{"compound": "the gas-phase ligand exchange Ti(CH3)2Cl2 + Al(CH3)3 → Ti(CH3)3Cl + Al(CH3)2Cl", "method": "ωB97X-D3(BJ)", "R_Ti–Cl (reacting bond in reactant 1) [angstrom]": 2.19, "BO_Mayer(Ti–Cl) of the reacting bond in reactant 1": 1.10, "q_Hirshfeld(Ti) in the first reactant [e]": 0.48, "Al–C bond length (reacting bond, second reactant) [angstrom]": 1.96, "second-reactant Mayer bond order for the Al–C bond that undergoes reaction": 1.05, "Al Hirshfeld charge (reactant 2) [e]": 0.59}
{"compound": "gas-phase protolysis TiCpCl2F + HF → TiCpClF2 + HCl", "method": "ωB97X-D3(BJ)", "R_Ti–Cl (reacting bond in reactant 1) [angstrom]": 2.21, "BO_Mayer(Ti–Cl) of the reacting bond in reactant 1": 1.11, "q_Hirshfeld(Ti) in the first reactant [e]": 0.43, "H–F bond length (reacting bond, second reactant) [angstrom]": 0.93, "second-reactant Mayer bond order for the H–F bond that undergoes reaction": 0.97}